DFT results

vdW-DF3-opt1 run on tetragonal Mg1 S3 Te2 Zn4 (space group I4̄m2, No. 119) finished: cell volume per atom = 23.4 Å³/atom